Computed values

## Sn3PtCo2Ta3 (space group Imm2)
DFT-r2SCAN results
net magnetization: 0.00 μ_B/atom

## WLaBaCsO6 (space group R3)
DFT-r2SCAN results
net magnetization: 0.00 μ_B/atom

## FeYLiH6 (space group F-43m)
DFT-r2SCAN results
net magnetization: 0.00 μ_B/atom

## TaSrNa3O5 (space group P-1)
DFT-r2SCAN results
net magnetization: 0.00 μ_B/atom

## SrInSi (space group P63/mmc)
DFT-r2SCAN results
net magnetization: 0.00 μ_B/atom

## CuY2KSe4 (space group Cmcm)
DFT-HSE06 results
net magnetization: 0.00 μ_B/atom

## Al2LiSiBr11 (space group P1)
DFT-r2SCAN results
net magnetization: 0.00 μ_B/atom

## GaCo4Fe3 (space group P4/mmm)
DFT-r2SCAN results
net magnetization: 1.87 μ_B/atom

## Lu4O4SeS (space group P2/m)
DFT-PBE results
net magnetization: 0.00 μ_B/atom

## ZrNi12B6 (space group R-3m)
DFT-PBE results
net magnetization: 0.00 μ_B/atom

## Fe3SbO6 (space group P1)
r2SCAN+U results
net magnetization: 0.30 μ_B/atom

## Bi2MoO6 (space group Fmm2)
DFT-r2SCAN results
net magnetization: 0.00 μ_B/atom